Computed values

DFT (r2SCAN) run on GdRe₄Si₂ in P4₂/mnm, tetragonal finished: volume = 16.1 A^3/atom
DFT (r2SCAN) run on Ca6HgPbO2 in Fm-3m finished: total magnetic moment per atom = 0.00 μ_B/atom